Simulation summary

## 4H-SiC (P6_3mc, No. 186), Re_{Si}, 4H polytype, charge +2, spin 1/2, on the quasi-cubic site of Si, about C1 symmetry, nucleus: Si with 4 C at 1.86 to 1.92 Å, 3.11 Å from the atom with the most spin, mean of 3 alike
PBEsol on HSE06 geometries results
remark: the isotropic part lacks core polarization
isotropic ²⁹Si hyperfine coupling a: -55.5 MHz
axial ²⁹Si hyperfine coupling b (A∥ = a + 2b): -4.46 MHz

## Si, Se_{Si}-O_{i}, charge +1, spin 1/2, about Cs symmetry, nucleus: Si with 4 Si at 2.35 to 2.36 Å, 5.83 Å from the atom with the most spin, mean of 2 alike
DD-PBE0 on HSE06 geometries results
remark: probably depends on the cell's size; the isotropic part lacks core polarization
isotropic ²⁹Si hyperfine coupling a: -18.5 MHz
axial ²⁹Si hyperfine coupling b (A∥ = a + 2b): -0.59 MHz